| formula | case | theory | remark | result |
|---|---|---|---|---|
| F/α-cristobalite SiO<sub>2</sub>(101) at a coverage of 4.9 nm⁻² | etch step (*O)2SiF2 + CF3(g) → (*O)SiF2• + *OCF3 (CF3• breaking the Si-O back bond, from the O side; once the site has reacted with 1 HF), 1.63 nm² slab model | rev-vdW-DF2//r2SCAN+rVV10 | not checked against measurements | E<sub>ads</sub> = E(surface + reactant) − E(surface) − E(reactant) -0.16 eV; ΔE<sub>rxn</sub> (separated reactants → product, best site found) 1.26 eV |
| Ge(111) whose top-layer Ge atoms each carry one H | etch step (*Ge)3Ge(NH2) + HF(g) → (*Ge)2GeF(NH2) + *GeH (HF breaking the Ge-Ge back bond), A = 1.25 nm² per surface cell | r2SCAN+rVV10 | not checked against measurements | E<sub>ads</sub> of the reactant prior to reaction (more negative = stronger binding) -0.67 eV; ΔE<sub>rxn</sub> (separated reactants → product) 0.38 eV |
| (0001) face of beta-Si<sub>3</sub>N<sub>4</sub> carrying 6.0 NH<sub>2</sub> and 6.0 NH groups per square nanometer | etch step (*N)2(*NH)Si(CH3) + HF(g) → (*N)2(*NH)SiF + CH4(g) (HF replacing CH3), 1.50 nm² slab model | HSE06-D3(BJ)//r2SCAN+rVV10 with a CCSD(T) cluster correction | not checked against measurements | E<sub>ads</sub> = E(surface + reactant) − E(surface) − E(reactant) -0.71 eV; energy of the separated products relative to the separated reactants -1.76 eV; reaction energy before product desorption (relative to isolated reactants) -1.91 eV; desorption energy E<sub>des</sub> of the volatile product 0.15 eV |
| clean Si(111)-(2×2) with adatoms | reaction Sb(CH3)3(g) → Sb(CH3)2* + CH3* (dissociative adsorption; Sb(CH3)2 goes to the Si rest atom and CH3 to the Si adatom) at an adatom and the nearest rest atom (bare Si and bare Si), lateral cell area of 1.54 nm² | RPBE//r2SCAN+rVV10 | not checked against measurements; the path was followed in a higher electronic state; the surface has already gained unpaired spins | adsorption energy before reaction, E(adsorbed) − E(separated) -0.10 eV |
| hydroxylated monoclinic HfO<sub>2</sub>(-111) surface with terminal and bridging OH densities of 2.3 and 2.3 nm⁻², respectively | reaction O-H* + V(NMe2)4 → O-V(NMe2)3* + HNMe2 (first ligand exchange), lateral cell area of 1.31 nm² | HSE06-D3(BJ)//r2SCAN+rVV10 | not checked against measurements | adsorption energy before reaction, E(adsorbed) − E(separated) -1.55 eV; overall reaction energy, from separated reactants to separated products -1.71 eV; reaction energy from separated reactants to separated products, best site found -2.80 eV; energy of the adsorbed products relative to the separated reactants, before desorption -2.23 eV; energy of desorption of the gaseous product 0.53 eV |
| hydroxylated rutile SnO<sub>2</sub>(110) (4.7 terminal OH nm⁻², 4.7 bridging OH nm⁻²) | reaction O-SnBr3* + H2O → O-SnBr2(OH)* + HBr (co-reactant's ligand exchange; following O-H* + SnBr4 → O-SnBr3* + HBr; the grafted Sn is bonded to one O and one OH of the surface), lateral cell area of 1.29 nm² | rev-vdW-DF2//r2SCAN+rVV10 | not checked against measurements; sensitive to the slab's thickness | adsorption energy before reaction, E(adsorbed) − E(separated) -0.64 eV; overall reaction energy, from separated reactants to separated products 0.48 eV; energy of the adsorbed products relative to the separated reactants, before desorption 0.22 eV; energy of desorption of the gaseous product 0.27 eV |
| 4H-SiC(0001) with one OH on each top Si atom | reaction O-H* + SiH3(NiPr2) → O-SiH3* + HNiPr2 (first ligand exchange), lateral cell area of 0.98 nm² | rev-vdW-DF2//r2SCAN+rVV10 | not checked against measurements; on the hexagonally stacked one of this polytype's two terraces | adsorption energy before reaction, E(adsorbed) − E(separated) -0.44 eV; overall reaction energy, from separated reactants to separated products -0.52 eV |